- HfTaV2O6 (R3), on the lattice of TiTaV2O6: BEEF-vdW computed band gap 0.00 eV
- HfZrPd6 (P4/mmm): PET-OMat-S (machine-learned potential) frequency of the lowest Γ-point optical mode (negative values denote imaginary frequencies) 57.12 cm⁻¹
- Sc3Sn (Pm-3m): PBEsol theoretical density 4.792 g cm⁻³, average nearest-neighbor distance ⟨d_NN⟩ 3.144 angstrom, a-axis lattice constant 4.446 angstrom, mean distance d_avg of the 12 nearest atoms from the Sc site 3.144 angstrom
- ZrCu2Sn (P6_3/mmc): LDA optical reflectivity at a wavelength of 589 nm 56.65 %, real part of the complex refractive index at 589 nm 4.643, k at 589 nm 3.317, real part of the complex refractive index at 193 nm 1.376, k at 193 nm 2.445
- NaGaTe2 (P-4m2), -0.5% isotropic strain within the (001) plane: r2SCAN median of the energy distribution of optical transitions 4.695 eV, E_strained − E_unstrained 0.351 meV atom⁻¹, average in-plane stress (σ_xx + σ_yy)/2 (tensile > 0) -0.279 GPa
- C4H5F3O3 (P-1), at p = 3 GPa: HSE06+D3 computed band gap 6.75 eV
- Cu2ZrTe3 (P2_1/m): HSE12s computed band gap 0.39 eV
- Ba2HgAs2 (Cmc2_1), -2.4% isotropic strain within the (001) plane: PET-OMat-S (machine-learned potential) V/N 33.1 A^3/atom